crystal, symmetry, system, functional, result
orthorhombic SiSe2, Ibam, B on Si's site, HSE06 hybrid DFT, charge-state transition level (0/-) referenced to the VBM 0.80 eV; charge-state transition level (0/-) under the CBM 1.90 eV
rhodium monosilicide (10-2) surface, P21/c, terminated by Si over Rh, r2SCAN meta-GGA, vacuum work function 4.8 eV